Sc2Ni6B (Fm-3m) / r2SCAN / modulus of elasticity in shear 15 GPa / Young's modulus 44 GPa
BaSrCeHfO6 (P-1) / r2SCAN / modulus of elasticity in shear 64 GPa / Young's modulus 166 GPa
Ca2 Cl2 O2 (C2/m) / r2SCAN / modulus of elasticity in shear 12 GPa / Young's modulus 29 GPa
Li8 O6 Ti1 (P6$_{3}$cm) / r2SCAN / modulus of elasticity in shear 53 GPa / Young's modulus 129 GPa
Al1 Cr4 (I4/m) / r2SCAN / modulus of elasticity in shear 127 GPa / Young's modulus 278 GPa
Mg1 O4 Te1 (P2$_{1}$/c) / r2SCAN / modulus of elasticity in shear 97 GPa / Young's modulus 238 GPa
Ba3WN3 (P63/m) / r2SCAN / modulus of elasticity in shear 23 GPa / Young's modulus 58 GPa
Cs2 O13 V5 (I4mm) / r2SCAN / modulus of elasticity in shear 17 GPa / Young's modulus 39 GPa